crystal & case & method & remark & change in oxygen K-edge X-ray absorption onset energy from that of the same atom without the defect [eV] & O K-edge NEXAFS centroid shift referenced to the same atom without the defect [eV] \\
\hline
amorphous In-Ga oxide (In:Ga = 2:1) & O atom (neighbours Ga at 1.90 Å (which has 5 O), Ga at 1.91 Å (4 O), In at 2.25 Å (6 O), In at 2.43 Å (6 O); 3.97 Å from the defect) at an O vacancy (charge +2; the missing O was bonded to 1 In and 2 Ga; nearest metals Ga at 2.1 Å, In at 2.4 Å, Ga at 2.6 Å, In at 3.3 Å and In at 3.3 Å) & r2SCAN with a full core hole & such values missed their lab check; a learned potential made the glass & 0.31 & 0.04 \\
amorphous In-Ga-Zn oxide (In:Ga:Zn = 2:3:1) & O atom (neighbours Ga at 1.83 Å (which has 4 O), In at 2.12 Å (4 O), In at 2.13 Å (4 O); 2.69 Å from the defect) at an O vacancy (charge 0; the missing O was bonded to 3 In; nearest metals In at 1.4 Å, In at 2.1 Å, In at 2.2 Å, Ga at 3.1 Å and Zn at 3.3 Å) & r2SCAN with a full core hole & such values missed their lab check; a learned potential made the glass & -0.78 & -0.20 \\